Calculated properties

DFT (r2SCAN) run on ScRe2BC in #63 finished: heat of formation = -0.45 eV/atom
optB86b-vdW run on ZrOSe in #129 finished: heat of formation = -2.51 eV/atom
DFT (r2SCAN) run on RaPtP in #198 finished: heat of formation = -1.11 eV/atom
DFT-PBE run on Th2Zn in #140 finished: heat of formation = -0.15 eV/atom
r2SCAN+rVV10 run on SrAl2H2 in #164 finished: heat of formation = -0.38 eV/atom
DFT (r2SCAN) run on Na3VO4 in Pmn21 finished: heat of formation = -2.34 eV/atom; vs expt.: Na3VO4 (phase not stated): formation enthalpy -420 kcal/mol (298 K)
r2SCAN+rVV10 run on PbHf3Si4O16 in #115 finished: heat of formation = -3.12 eV/atom
r2SCAN+rVV10 run on InCl3 in #12 finished: heat of formation = -1.46 eV/atom; vs expt.: formation enthalpy -128.5 kcal/mol, or -1.393 eV/atom (298 K)